Computed values

[rMS-RPBEl] C17H10N5O8Te4 in P-1 (remark: doubtful: it includes the strain energy of another functional's geometry): energy of formation = 0.04 eV per atom
[optB88-vdW] FeRu5Si4 in P4/mmm (remark: not the ground state; doubtful: it includes the strain energy of another functional's geometry): energy of formation = -0.36 eV per atom
[OFR2] AlLiScSn in Pmmm: energy of formation = -0.47 eV per atom
[MACE-MPA-0 (machine-learned potential)] AgCo4 in R-3m: energy of formation = 0.22 eV per atom
[SevenNet-l3i5 (machine-learned potential)] Se2Sn in Pa-3 (remark: doubtful: it includes the strain energy of another functional's geometry): energy of formation = -0.20 eV per atom [experiment: Se2Sn (P-3m1): formation enthalpy -124.7 kJ/mol (298 K)]
[rev-vdW-DF2] ordered PtSnMo0.5W0.5S6 in C2: energy of formation = -0.49 eV per atom
[DFT-PBEsol] Ga4MnPt5 in P4/mmm: energy of formation = -0.49 eV per atom
[DFT-HSE06] Ca3O3S4Ta2 in P63: energy of formation = -2.21 eV per atom
[DFT-r2SCAN] Ba2GeO2S2 in P21/m: energy of formation = -2.23 eV per atom
[r2SCAN+D3(BJ)] AsS2 in R-3m: energy of formation = -0.05 eV per atom
[DFT-PBEsol] Ba2Pd6GeAs in R-3m: energy of formation = -0.63 eV per atom
[vdW-DF2] BeBiPSn in Cc: energy of formation = -0.01 eV per atom
[DFT-r2SCAN] Ge2NiPd2Si in P-4m2: energy of formation = -0.23 eV per atom
[MACE-MPA-0 (machine-learned potential)] Mn3Pt in P63/mmc: energy of formation = -0.19 eV per atom
[DFT-HSE06] CdMg2ZnS4 in P3m1, P3m1 order with 10% unlike pairs: energy of formation = -1.18 eV per atom
[PET-OMAD-S (machine-learned potential)] TlInSe in C2/m: energy of formation = -0.31 eV per atom